Calculated properties

When CaPb3O2Po2 (space group Imma, #74) is calculated with HSE06, the enthalpy of mixing ΔH_mix from the P4/nmm end members Pb2OPo and Ca2OPo is 75.86 meV per atom.